First-principles data

Within r²SCAN+rVV10, triclinic C$_{24}$H$_{31}$KN$_{4}$O$_{16}$ (space group P-1) is found to have an electron effective mass m$_{e}$* at 18° to [11−1] of 13 m0 and an electron effective mass m$_{e}$* at 16° to [1−11] of 26 m0.
monoclinic Rb$_{2}$NdBiS$_{4}$ (space group P2/m) was studied in r²SCAN+rVV10, where its electron m* (∥ b) equals 0.21 m0, its effective mass of electrons at an angle of 8° to the normal of the (100) plane equals 0.76 m0 and its effective electron mass at 8° to the c direction equals 2.0 m0.
Within DFT (r2SCAN), monoclinic Ag$_{3}$Zn$_{2}$F$_{8}$ (space group C2/m) is found to have an effective mass of electrons at an angle of 15° to the normal of the (100) plane of 17 m0 and an electron m* (∥ b) of 21 m0.
Within DFT (r2SCAN), CaZn2IrO6 (space group C2/c) is found to have an effective electron mass at 23° to the c direction of 2.3 m0, an electron m* (∥ b) of 3.9 m0 and an electron effective mass m$_{e}$* at 2° to [101] of 4.9 m0.
Within DFT (r2SCAN), trigonal RbAgTiF$_{6}$ (space group P312) is found to have a m$_{n}$* parallel to the (001) plane of 30 m0.
trigonal ordered Na$_{0.5}$Li$_{0.5}$NbTe$_{2}$ (space group P-3m1) was studied in DFT (r2SCAN), where its m$_{n}$* parallel to the (001) plane equals 0.74 m0 and its effective electron mass in the c direction equals 0.44 m0.
Within DFT (r2SCAN), Mg2AlPaS6 (space group R3) is found to have a m$_{n}$* parallel to the (001) plane of 3.9 m0 and an effective electron mass in the c direction of 2.3 m0.
orthorhombic CsK$_{2}$IrO$_{2}$ (space group Pnnm) was studied in r²SCAN+rVV10, where its electron m* (∥ b) equals 14 m0, its m$_{e}$*[100] equals 18 m0 and its effective electron mass in the c direction equals 23 m0.